Q: What does GGA-PBEsol give for a sheet of Bi2Te3?
A: The mean in-plane stiffness (2D Young's modulus) is 50.54 N/m.

Task: estimate the GGA-PBE result for a sheet of HfSSe.
Answer: mean in-plane stiffness (2D Young's modulus) 71.63 N/m

Task: estimate the SevenNet-l3i5 (machine-learned potential) result for a two-dimensional (2D) nanosheet of TaSe2.
Answer: mean in-plane stiffness (2D Young's modulus) 55.65 N/m

Q: What does GGA-PBEsol give for a two-dimensional (2D) nanosheet of SrBi2Te4?
A: The mean in-plane stiffness (2D Young's modulus) is 63.52 N/m.

Q: What does GGA-PBE give for a two-dimensional (2D) nanosheet of PtS2?
A: The mean in-plane stiffness (2D Young's modulus) is 79.85 N/m.

Task: estimate the SevenNet-l3i5 (machine-learned potential) result for a two-dimensional (2D) nanosheet of ReSeTe.
Answer: mean in-plane stiffness (2D Young's modulus) 7.60 N/m

Q: What does GGA-PBE give for a two-dimensional (2D) nanosheet of BAs?
A: The mean in-plane stiffness (2D Young's modulus) is 115.3 N/m.

Q: What does GFN1-xTB (tight binding) give for a two-dimensional (2D) nanosheet of MoSe2?
A: The mean in-plane stiffness (2D Young's modulus) is 74.24 N/m.

Task: estimate the r²SCAN result for a two-dimensional (2D) nanosheet of Ti3SnS8.
Answer: mean in-plane stiffness (2D Young's modulus) 71.34 N/m

Q: What does PET-MAD-S 1.6 (machine-learned potential) give for a sheet of LiSbBr4?
A: The mean in-plane stiffness (2D Young's modulus) is 19.22 N/m.

Task: estimate the SevenNet-l3i5 (machine-learned potential) result for a two-dimensional (2D) nanosheet of Sc2SeTe2.
Answer: mean in-plane stiffness (2D Young's modulus) 44.87 N/m

Q: What does LDA give for a two-dimensional (2D) nanosheet of SnSSe?
A: The mean in-plane stiffness (2D Young's modulus) is 66.24 N/m.

Task: estimate the GGA-PBE result for a two-dimensional (2D) nanosheet of MgO.
Answer: mean in-plane stiffness (2D Young's modulus) 114.3 N/m

Q: What does GGA-PBEsol give for a two-dimensional (2D) nanosheet of SnCl2?
A: The mean in-plane stiffness (2D Young's modulus) is 15.76 N/m.

Task: estimate the LDA result for a two-dimensional (2D) nanosheet of ZrS2.
Answer: mean in-plane stiffness (2D Young's modulus) 78.30 N/m

Task: estimate the PET-OMAD-S (machine-learned potential) result for a two-dimensional (2D) nanosheet of ZrSeTe.
Answer: mean in-plane stiffness (2D Young's modulus) 33.50 N/m

Q: What does SevenNet-0 (machine-learned potential) give for a two-dimensional (2D) nanosheet of GaCl3?
A: The mean in-plane stiffness (2D Young's modulus) is 23.99 N/m.

Task: estimate the GGA-PBEsol result for a two-dimensional (2D) nanosheet of MoSeTe.
Answer: mean in-plane stiffness (2D Young's modulus) 111.6 N/m

Q: What does GGA-PBEsol give for a two-dimensional (2D) nanosheet of ZrHfP2Cl2?
A: The mean in-plane stiffness (2D Young's modulus) is 59.29 N/m.

Q: What does GGA-PBE give for a sheet of BiSbSe3?
A: The mean in-plane stiffness (2D Young's modulus) is 62.67 N/m.

Task: estimate the SevenNet-0 (machine-learned potential) result for a two-dimensional (2D) nanosheet of LiO4Cl.
Answer: mean in-plane stiffness (2D Young's modulus) 21.15 N/m

Q: What does GGA-PBEsol give for a two-dimensional (2D) nanosheet of GaTe?
A: The mean in-plane stiffness (2D Young's modulus) is 58.74 N/m.

Task: estimate the PET-MAD-S 1.6 (machine-learned potential) result for a two-dimensional (2D) nanosheet of NbS2Br2.
Answer: mean in-plane stiffness (2D Young's modulus) 44.50 N/m

Q: What does PET-MAD-S 1.6 (machine-learned potential) give for a two-dimensional (2D) nanosheet of BP?
A: The mean in-plane stiffness (2D Young's modulus) is 142.5 N/m.

Task: estimate the PET-OMAD-S (machine-learned potential) result for a two-dimensional (2D) nanosheet of Ta2SiTe2.
Answer: mean in-plane stiffness (2D Young's modulus) 92.21 N/m

Task: estimate the MACE-MPA-0 (machine-learned potential) result for a two-dimensional (2D) nanosheet of Sc2Te3.
Answer: mean in-plane stiffness (2D Young's modulus) 63.22 N/m

Task: estimate the SevenNet-l3i5 (machine-learned potential) result for a two-dimensional (2D) nanosheet of TaS2.
Answer: mean in-plane stiffness (2D Young's modulus) 76.03 N/m

Task: estimate the PET-OMat-S (machine-learned potential) result for a two-dimensional (2D) nanosheet of Cs2S.
Answer: mean in-plane stiffness (2D Young's modulus) 11.43 N/m

Q: What does GGA-PBE give for a two-dimensional (2D) nanosheet of SnNBr?
A: The mean in-plane stiffness (2D Young's modulus) is 112.3 N/m.

Q: What does LDA give for a two-dimensional (2D) nanosheet of Tl2Se?
A: The mean in-plane stiffness (2D Young's modulus) is 11.22 N/m.

Task: estimate the GGA-PBEsol result for a two-dimensional (2D) nanosheet of WMoSe4.
Answer: mean in-plane stiffness (2D Young's modulus) 119.2 N/m

Task: estimate the GGA-PBE result for a sheet of MoS2.
Answer: mean in-plane stiffness (2D Young's modulus) 125.0 N/m